NdGa<sub>3</sub> [Pm-3m] by PBEsol -> average volume per atom 19 Å3/atom